First-principles data

wurtzite SiC, point defect N(C), +1.5% biaxial strain in the (0001) plane, 1/18 doping; revTPSS (remark: doubtful: it includes the strain energy of another functional's geometry); substitutional energy 0.51 eV
SnGeSi3 (space group Cm, monoclinic), point defect Sb(Sn) (next to 4 Si), 1-in-6 replacement; PBEsol; substitutional energy 0.63 eV
SnZrSSe3 (space group P3m1, trigonal), point defect Cl(S), 1-in-4 replacement; PET-OMAD-S+D3(BJ) (machine-learned potential); substitutional energy -0.30 eV
2H-MoSe2, point defect Cr(Mo), 1-in-8 replacement; r²SCAN+rVV10 (remark: doubtful: it includes the strain energy of another functional's geometry); substitutional energy 1.16 eV
Pd4Y3 (space group R-3, rhombohedral), point defect Ni(Pd) (site 2 of 3), 1-in-16 replacement; PBEsol; substitutional energy 1.12 eV
Al3Ga5As8 (space group P3m1, trigonal), point defect Ge(Ga) (site 5 of 5), 1-in-15 replacement; PBE (remark: doubtful); substitutional energy 1.10 eV
Sn4Cu3Au (space group P2/m, monoclinic), point defect Bi(Sn) (next to 2 Au and 4 Cu), 1-in-16 replacement; vdW-DF (remark: doubtful: it includes the strain energy of another functional's geometry); substitutional energy 0.21 eV
ZrHfN2 (space group P4/mmm, tetragonal), point defect B(N) (next to 2 Hf and 4 Zr), 1-in-16 replacement; r2SCAN (remark: doubtful); substitutional energy 2.11 eV
hexagonal Ge2Sb2Te5 (space group P-3m1, trigonal), point defect Pb(Sb), 1-in-8 replacement; rVV10 (remark: doubtful); substitutional energy -0.43 eV
V2N3 (space group P-3m1, trigonal), point defect Mn(V), 1-in-14 replacement; MACE-MPA-0 (machine-learned potential); substitutional energy 1.75 eV
HfC (space group P63mc, hexagonal), point defect N(C) (5-fold site), 1-in-16 replacement; PBEsol; substitutional energy -2.64 eV
Ga5PAs4 (space group Cm, monoclinic), point defect In(Ga) (site 3 of 5), 1-in-15 replacement; r2SCAN; substitutional energy 0.33 eV
TaNbN2 (space group P-6), C substituting for N, 1 in 18; rev-vdW-DF2 (remark: doubtful: it includes the strain energy of another functional's geometry); substitutional energy 1.68 eV
GaAl2N3 (space group I4/mmm, tetragonal), point defect C(N) (next to 2 Al and 4 Ga), 1-in-15 replacement; PBEsol; substitutional energy 3.91 eV
HgCdSTe (space group R3m, rhombohedral), point defect Sb(Te), 1-in-7 replacement; PBE (remark: doubtful: it includes the strain energy of another functional's geometry); substitutional energy 1.33 eV
Li3BS3 (space group Pnma), Si substituting for B, 1 in 4; PBEsol; substitutional energy 0.62 eV
Al2Ga3InN6 (space group P3m1, trigonal), point defect Mn(Al) (site 2 of 2), 1-in-6 replacement; PET-OMat-S (machine-learned potential); substitutional energy 3.25 eV
SnGeSeTe (space group R3m), Sb substituting for Te, 1 in 7; SevenNet-l3i5 (machine-learned potential); substitutional energy 0.66 eV
InAl3O6 (space group R3), Ce substituting for Al (site 3 of 3), 1 in 12; PBEsol; substitutional energy 2.50 eV
rocksalt PbTe, point defect Ag(Pb), 1-in-16 replacement; PBEsol (remark: doubtful: it includes the strain energy of another functional's geometry); substitutional energy 1.34 eV
SnSi3 (space group P3m1, trigonal), point defect Sb(Sn), 1-in-9 replacement; PBE; substitutional energy 0.45 eV
TaScGe2Te2 (space group P4mm, tetragonal), point defect Bi(Ge), 1-in-8 replacement; PBEsol; substitutional energy 1.16 eV
W2SSe3 (space group P3m1, trigonal), point defect P(Se) (site 2 of 3), 1-in-12 replacement; MACE-MPA-0 (machine-learned potential) (remark: doubtful: it includes the strain energy of another functional's geometry); substitutional energy 0.97 eV
Ga6N5P (space group P3m1), Ge substituting for N (site 2 of 5), 1 in 15; MACE-MPA-0 (machine-learned potential); substitutional energy 3.97 eV
WSeTe, point defect Sb(W) in a sheet, 1-in-12 replacement; PW91 (remark: doubtful: it includes the strain energy of another functional's geometry); substitutional energy 3.20 eV
GeSb2S4 (space group R3m, rhombohedral), point defect Sn(Sb) (site 1 of 2), 1-in-8 replacement; rev-vdW-DF2; substitutional energy -0.44 eV
SnSi5 (space group P-3m1), B substituting for Si (site 4 of 5), 1 in 30; PBEsol; substitutional energy 0.08 eV
antiperovskite PbCa3O, point defect N(O), 1-in-7 replacement; PBEsol; substitutional energy 3.56 eV
SiC2N4 (space group Pn-3m), Al substituting for C, 1 in 8; RPBE; substitutional energy 2.25 eV
LaNaO2 (space group R-3m, rhombohedral), point defect Li(Na), 1-in-7 replacement; PBEsol; substitutional energy -0.09 eV
Rh2Bi (space group Fm-3m), Al substituting for Bi, 1 in 8; r2SCAN; substitutional energy -1.18 eV
D03 NiFe3, point defect Ag(Ni), 1-in-8 replacement; AM05 (remark: doubtful: it includes the strain energy of another functional's geometry); substitutional energy 1.51 eV